{"compound": "clean (111) surface of iridium", "system": "surface Ir atom (bonded to 9 Ir, and to W of the adsorbate; level with the adsorbate-free surface's top heavy atom; one of 3 alike) beside the adsorbed product of the step W(CO)5* → W(CO)4* + CO* (earlier: W(CO)6 dissociates at its bond to CO), adsorbed at a surface density of 0.98 × 10¹⁴ per cm²", "method": "RPBE ΔSCF on r²SCAN+rVV10 geometries", "remark": "its lab check passed, but had no case like this; the product may have lower forms", "Ir 4f7/2 BE (vs. E_F, one-point calibration to experiment) [eV]": 60.49, "ΔE_B(Ir 4f7/2) relative to the substrate line [eV]": -0.32}